First-principles data

La2Bi4O9 (C2) | hybrid DFT (HSE06) | computed min. direct gap: 2.56 eV
Ho2AgO4 (Cmce) | DFT (r2SCAN) (remark: 4f moments left out) | total magnetic moment per atom: 0.00 μ_B/atom